Calculated properties

crystal & system & method & remark & E$_{ad}$ (negative values indicate attraction to the surface) [eV] \\
\hline
BMe3 adsorbed on amorphous SiO2 with 4.1 OH per nm² & associative (non-dissociative) adsorption at 0.69 nm⁻² & rev-vdW-DF2//r²SCAN+rVV10 & the same calculation in r2SCAN+rVV10 missed its lab check; one small patch, and a learned potential made the glass; the surface is metastable, as it has a lower form & -0.52 \\